Simulation summary

InSb₂S₄Cl (C2/m, monoclinic)
functional: SOGGA11
remark: doubtful: it includes the strain energy of another functional's geometry
enthalpy of formation: -0.28 eV atom⁻¹

A15 V₃Pt
functional: DFT (PBEsol)
enthalpy of formation: -0.45 eV atom⁻¹

TaNbI₆Br₂ (C2, monoclinic)
functional: DFT (LDA)
remark: doubtful: it includes the strain energy of another functional's geometry
enthalpy of formation: -0.92 eV atom⁻¹

Mg2PdSn2 (I41/amd)
functional: hybrid DFT (HSE06)
remark: doubtful: it includes the strain energy of another functional's geometry
enthalpy of formation: -0.46 eV atom⁻¹

PdF4 (Cmce), sheet, 1 layer
functional: r2SCAN+D3(BJ)-ATM
enthalpy of formation: -1.24 eV atom⁻¹

MgPdF₆ (R-3, rhombohedral)
functional: DFT (r2SCAN)
enthalpy of formation: -2.36 eV atom⁻¹

VTeSe₄ (C2/m, monoclinic), two-dimensional crystal, 1 layer
functional: HSE06+D3(BJ)
remark: doubtful: it includes the strain energy of another functional's geometry
enthalpy of formation: -0.23 eV atom⁻¹

Li2TlCl3 (Immm)
functional: vdW-DF-C09
enthalpy of formation: -1.75 eV atom⁻¹

La₂ScTiO₆ (P2₁/c, monoclinic)
functional: DFT (r2SCAN)
enthalpy of formation: -3.68 eV atom⁻¹

ScIn₅Sb₂Te₄ (P1, triclinic)
functional: DFT (PBEsol)
enthalpy of formation: -0.34 eV atom⁻¹

HfV₂Ag₂ (Cmcm, orthorhombic)
functional: DFT (PBEsol)
enthalpy of formation: 0.09 eV atom⁻¹

La₂Pd₂Si₃Ge (Amm2, orthorhombic)
functional: PET-OMat-S (machine-learned potential)
enthalpy of formation: -0.88 eV atom⁻¹

CoNiCu₃ (R3m, rhombohedral)
functional: DFT (r2SCAN)
enthalpy of formation: 0.06 eV atom⁻¹

fluorite-type RaF₂
functional: mBEEF
remark: doubtful: it includes the strain energy of another functional's geometry
enthalpy of formation: -4.10 eV atom⁻¹

Nb₂CrMo₃ (R-3m, rhombohedral)
functional: hybrid DFT (HSE06)
enthalpy of formation: 0.26 eV atom⁻¹

Sc₅Ag₄Zn (P4/mmm, tetragonal)
functional: r2SCAN+D3(BJ)
remark: doubtful: it includes the strain energy of another functional's geometry
enthalpy of formation: -0.32 eV atom⁻¹

In6P4SbAs (Pm)
functional: DFT (PBEsol)
enthalpy of formation: -0.16 eV atom⁻¹

scheelite-type UGeO₄
functional: MACE-MPA-0 (machine-learned potential)
enthalpy of formation: -2.57 eV atom⁻¹

KAsSeO₆ (P312, trigonal)
functional: MS-B86bl
remark: doubtful: it includes the strain energy of another functional's geometry
enthalpy of formation: -0.99 eV atom⁻¹

Na₂MoCl₂F₄ (C2/m, monoclinic)
functional: DFT (LDA)
remark: doubtful: it includes the strain energy of another functional's geometry
enthalpy of formation: -2.55 eV atom⁻¹

LaPdCuGa (R3m, rhombohedral)
functional: PET-OMat-S (machine-learned potential)
enthalpy of formation: -0.58 eV atom⁻¹

α-V₂O₅ (Pmmn, orthorhombic)
functional: DFT (r2SCAN)
enthalpy of formation: -2.47 eV atom⁻¹
experimental value: formation enthalpy = -373 kcal/mol (298 K)

Pt₇Ni₂ (P-31m, trigonal)
functional: hybrid DFT (HSE06)
remark: doubtful: it includes the strain energy of another functional's geometry
enthalpy of formation: -0.27 eV atom⁻¹

Y₄ZnAl₃ (P4/mmm, tetragonal)
functional: r2SCAN+SOC
enthalpy of formation: -0.45 eV atom⁻¹

AgPSe (Pnma, orthorhombic)
functional: DFT (LDA)
remark: doubtful: it includes the strain energy of another functional's geometry
enthalpy of formation: 0.01 eV atom⁻¹

HfTa₃WC₅ (I4mm, tetragonal)
functional: DFT (PBEsol)
enthalpy of formation: -0.57 eV atom⁻¹

SnHg₃S₄ (I-42m, tetragonal)
functional: optB88-vdW
remark: doubtful: it includes the strain energy of another functional's geometry
enthalpy of formation: -0.40 eV atom⁻¹

α-quartz GeO2 (P3121)
functional: DFT (r2SCAN)
enthalpy of formation: -1.76 eV atom⁻¹
experimental value: formation enthalpy = -132.6 kcal/mol (hexagonal)

Pt₈Au (Immm, orthorhombic)
functional: BEEF-vdW
remark: doubtful: it includes the strain energy of another functional's geometry
enthalpy of formation: 0.04 eV atom⁻¹

Au4In5Sn3 (R3m)
functional: DFT (PBEsol)
enthalpy of formation: -0.23 eV atom⁻¹

ScTiCo₂ (Fm-3m, cubic)
functional: DFT (r2SCAN)
remark: doubtful: it includes the strain energy of another functional's geometry
enthalpy of formation: -0.35 eV atom⁻¹

In₃Bi₃Se₇S (R3m, rhombohedral)
functional: PET-OMAD-S (machine-learned potential)
enthalpy of formation: -0.38 eV atom⁻¹